{"formula": "TiNbSe2Te2", "sg": "P3m1", "xc": "rev-vdW-DF2", "remark": "doubtful: it includes the strain energy of another functional's geometry", "E_form [eV atom⁻¹]": -0.77}
{"formula": "BiSbSe2Te", "sg": "P3m1, No. 156", "xc": "rev-vdW-DF2", "E_form [eV atom⁻¹]": -0.28}
{"formula": "Cd2SnS2Te", "sg": "I4/mmm, No. 139", "xc": "LDA", "remark": "doubtful: it includes the strain energy of another functional's geometry", "E_form [eV atom⁻¹]": -0.41}
{"formula": "TaSiSe2", "sg": "P6_3/mmc, No. 194", "xc": "BEEF-vdW", "E_form [eV atom⁻¹]": -0.20}
{"formula": "TaSn3Se8", "sg": "P-3m1, No. 164", "xc": "vdW-DF-cx", "remark": "doubtful: it includes the strain energy of another functional's geometry", "E_form [eV atom⁻¹]": -0.46}
{"formula": "Pd2CuGa", "sg": "P4/mmm", "xc": "PBEsol", "E_form [eV atom⁻¹]": -0.50}
{"formula": "LaY4LuO9", "sg": "Cm", "xc": "r²SCAN", "E_form [eV atom⁻¹]": -3.84}
{"formula": "Sc2ZrIn", "sg": "P4/mmm, No. 123", "xc": "LDA", "E_form [eV atom⁻¹]": -0.30}